DFT results

According to r²SCAN, an O vacancy with added 2 Cl near the interface of amorphous Al2O3 on amorphous InGaZnO4 (0.2 Å into the amorphous InGaZnO4 from interface 1) (remark: one site in one model; its depth differs with its charge; not checked against measurements) has a binding energy (positive if bound) relative to 2 free Cl atoms (charge +1 before and after) of 3.81 eV.